Computed values

According to optB88-vdW, a neutral Sr vacancy in SrZn3Sb3 (R-3) (28-atom cell) has a D(E) averaged from about 0.4 eV below to about 0.4 eV above EF of 0.467 states/eV per atom.
According to r2SCAN, a neutral vacancy on the Zn sublattice (V_{Zn}) (site 3 of 4) in HfZr2NbZn8 (Cm, #8) (cell size N_atoms = 36) has a D(E) averaged from about 0.4 eV below to about 0.4 eV above EF of 0.892 states/eV per atom.
At the MS-B86bl level, Ta2VW3 (P4/mmm, #123) shows a D(E) averaged from about 0.4 eV below to about 0.4 eV above EF of 0.781 states/eV per atom.
At the PBEsol level, a neutral Sr vacancy (14-fold site) in Sr5Ga2Sb (Fmmm) (32-atom cell) shows a D(E) averaged from about 0.4 eV below to about 0.4 eV above EF of 0.832 states/eV per atom.